Calculated properties

[r²SCAN+rVV10] one H2 molecule on free-standing monolayer 1H-WSe2 with two Se vacancies, one in each face and as close as they can be, in its physisorption well (remark: the molecule can also react with the sheet): H-H bond length in the molecule = 0.745 Å, maximum atomic displacement in the sheet = 0.00 Å, M_tot (spin) = 0.00 μB